B3LYP-D4/C-PCM with no outer waters predicts that [Ti(HPO₄)₂(OH)₂(H₂O)]²⁻ in aqueous solution (distorted octahedral, singlet, ligand bound by 3 phosphoryl O, protonated at phosphoryl O ×2; ligand, in any protonation state: phosphate) has a r_min(Ti–O_phosphoryl) of 1.902 Å, a longest bond from Ti to a ligand phosphoryl O of 2.086 Å, a Ti–OH bond length of 1.829 Å and a Ti–O(water) bond distance of 2.348 Å.
HSE06 hybrid DFT predicts that rhodium at an interstitial site in corundum (aluminium oxide) (charge +1, spin 1, about S6 symmetry, nucleus: Al with 6 O at 1.83 to 1.98 Å, 3.7 Å from the atom with the most spin, mean of 6 alike) (remark: the isotropic part lacks core polarization) has an isotropic hyperfine parameter a for ²⁷Al of 3.08 MHz and a ²⁷Al dipolar hyperfine coupling b (A∥ = a_iso + 2b) of 0.56 MHz.
r2SCAN+rVV10 predicts that a loss peak (mostly the scissor of NH2 bonded to Si) in the infrared difference spectrum (after less before, reacting groups only, field normal to the surface, 20 cm-1 line width) of the step N-H* + N-Hf(NH2)3* → (N)2Hf(NH2)2* + NH3 (earlier: HfCl4 binds at N-H and loses Cl as HCl, then NH3 replaces the grafted group's Cl with NH2, releasing HCl (three times)) on β-Si₃N₄(0001) surface terminated with 6.0 NH₂ and 6.0 NH per nm² (cell covering 1.5 square nanometres) (remark: not checked against measurements; the product may have lower forms) has a per-cell reduction in infrared intensity IIR, from peak height as a single-line equivalent of 83 km/mol.
r2SCAN meta-GGA predicts that an O atom (bonded to 4 In; to 3 In without the defect; 3.79 Å from the defect) at interstitial H (charge +1; as a hydroxyl; nearest metals Zn at 2.3 Å, Ga at 2.5 Å, In at 2.6 Å, In at 3.4 Å and In at 3.4 Å) in amorphous In-Ga-Zn oxide (In:Ga:Zn = 4:1:1) (remark: not checked against measurements; a learned potential made the glass; includes a lasting rearrangement of the glass; without the cell's charged background, about 0.2 eV higher per unit of positive charge; with the core hole its sign may differ) has an O 1s binding energy shift in the initial-state approximation, relative to the O mean in the pristine film of 0.35 eV and an initial-state O 1s core-level shift (CLS) from the same atom's binding energy in the pristine structure of 0.43 eV.